Computed values

rVV10 predicts that Hf3TiBr10I2 (#8) (remark: doubtful) has an excess enthalpy over a mechanical mixture of Amm2 Ti2Br5I and Amm2 Hf2Br5I of -24.20 meV per atom.